First-principles data

Calculations on a neutral Ga vacancy in In5Ga2Sn4 (C2/m) (33-atom cell, from the pure elements) with r2SCAN+D3(BJ)-ATM yield a ΔE_f of 0.1 eV.
Calculations on the neutral V(Ge) defect (site 6 of 6) in SnSi2Ge3 (Pmm2) (24-atom cell, from the pure elements) with PET-OMat-S (machine-learned potential) yield a ΔE_f of 2.2 eV.
Calculations on a neutral Ag vacancy in AgAuSn (F-43m) (24-atom cell, from the pure elements) with AM05 (remark: doubtful: it includes the strain energy of another functional's geometry) yield a ΔE_f of 0.7 eV.
Calculations on a neutral Sc vacancy (next to 3 As, 2 S and 1 Se) in Sc6As3SeS2 (C2/m) (36-atom cell, from the pure elements) with PBEsol yield a ΔE_f of 2.6 eV.
With PBEsol, we obtain for the neutral V(Pu) defect (next to 6 S) in Pu4SeS3 (Pm-3m) (32-atom cell, from the pure elements) (remark: doubtful) a ΔE_f of 2.8 eV.
Calculations on a neutral As-on-Sb antisite in Ga4PAs2Sb (P-42m) (32-atom cell, from the pure elements) with PBEsol yield a ΔE_f of -0.6 eV.
With r2SCAN, we obtain for the neutral V(Pd) defect in Y2Pd2Ga3 (C2/m) (28-atom cell, from the pure elements) a ΔE_f of 2.1 eV.
With MS2, we obtain for the neutral V(Ga) defect (site 3 of 8) in Ga8Se3S5 (P1) (32-atom cell, from the pure elements) (remark: doubtful: it includes the strain energy of another functional's geometry) a ΔE_f of 2.5 eV.